First-principles data

Formula & Space group & System & Method & Result \\
\hline
tetragonal CdK$_{2}$GeO$_{4}$ & I$\bar{4}$2m & - & r2SCAN & net magnetization 0.00 μB/atom \\
orthorhombic GaInN$_{2}$ & Pna2$_{1}$ & (120) facet & r2SCAN+rVV10 & surface energy γ 1.82 J m⁻² \\